According to DFT-HSE06, a Sb_Bi center in Cs2InBiI6 in No. 148 (1 in every 4 substituted) (remark: doubtful: it includes the strain energy of another functional's geometry) has a substitution energy of 0.54 eV. At the DFT-r2SCAN level, FeSbSe in No. 14 shows a shortest distance between two atoms of 2.319 Å. At the r2SCAN+D3(BJ) level, a sheet of MoReS3Te in Pm (3 layers) (remark: doubtful) shows a work function of 3.88 eV. According to HISS, zirconium boride in No. 164 has a density of states within about 0.4 eV of the Fermi level of 0.077 states/eV per atom. According to DFT-r2SCAN, InAgGa2S4 in No. 87 has a density of 4.580 g/cm³, a mean distance to the nearest neighbour of 2.430 Å, a mean distance from In to its 6 nearest neighbours of 3.080 Å and a mean distance from Ag to its 6 nearest neighbours of 2.789 Å. At the DFT-PBEsol level, the Ga4BAs4Sb(11-20) surface in No. 160 (film thickness 5.9 Å) shows a surface energy of 0.48 J/m². At the DFT-HSE06 level, the γ-manganese(IV) oxide(001) surface in No. 12 (film thickness 6.0 Å) (remark: not the ground state) shows a largest spin moment on one atom of 2.745 μB. According to DFT (LDA), MgCdI4 in No. 10 has a bulk modulus of 23 GPa. According to r2SCAN+SOC, Ga2Al2AsSb3 in P3m1 has a density of states within about 0.4 eV of the Fermi level of 0.033 states/eV per atom. According to DFT-PBEsol, a neutral H interstitial in La6Sn2Te3S in P-1 (36-atom cell) has a density of states within about 0.4 eV of the Fermi level of 0.429 states/eV per atom. At the DFT (LDA) level, a neutral V_Zr center in Zr6BI12 in No. 148 (38 atoms per supercell) shows a density of states within about 0.4 eV of the Fermi level of 0.204 states/eV per atom. According to revTPSS, Ge2SbPTe6 in No. 6 (remark: doubtful: it includes the strain energy of another functional's geometry) has a formation energy of -0.01 eV per atom. According to DFT (LDA), the In3AlO6(11-20) surface in No. 187 (film thickness 5.1 Å) has an ionization potential of 6.22 eV. At the DFT-r2SCAN level, Na3InCl6 in No. 148 shows a calculated widest gap near the Fermi level of 4.341 eV and a calculated gap between filled and empty levels of 4.341 eV. At the r2SCAN+D3(BJ) level, a 2D sheet of ZrMo2Se4Te2 in No. 8 (1L) shows a formation energy of -0.64 eV per atom. According to DFT-PBEsol, Li2BaAs2 in No. 139 has a shear modulus (Hill average) of 35.51 GPa, a Young's modulus (Hill average) of 83.03 GPa, an elastic constant C11 of 100.6 GPa, an elastic constant C12 of 19.58 GPa, an elastic constant C13 of 20.17 GPa and an elastic constant C33 of 63.38 GPa. According to DFT-HSE06, the InB2P2As(11-20) surface in No. 156 (film thickness 5.2 Å) has a calculated smallest direct gap of 0.713 eV. According to DFT-r2SCAN, a neutral P-on-S antisite in a sheet of YZnPS (32-atom cell) (remark: doubtful) has an electron affinity of 5.99 eV. According to DFT-HSE06, a neutral V_Te center in Ir2AuTe4 in No. 227 (56 atoms per supercell) has a density of states within about 0.4 eV of the Fermi level of 0.295 states/eV per atom. According to DFT-PBEsol, nickel(II) aluminate in No. 141 has a lattice constant a of 5.706 Å and a lattice constant c of 8.067 Å. At the EAM (force field) level, Fe3Co3Ni in No. 107 shows a volume of 11.3 Å³ per atom. At the PET-MAD-S 1.6 (machine-learned potential) level, Zn6S2Te3Se in P1 shows a volume of 24.3 Å³ per atom. According to DFT (LDA), Ga substituting for Ca in CaAl2O4 in P21/m (1 in 4) (remark: doubtful: it includes the strain energy of another functional's geometry) has a substitution energy of 5.84 eV. According to DFT-HSE06, Cd2Hg2Zn4Se5S3 in No. 6 (remark: doubtful: it includes the strain energy of another functional's geometry) has an energy of mixing from CdHgZn2S4 and CdHgZn2Se4 in the R3m structure of 8.364 meV/atom.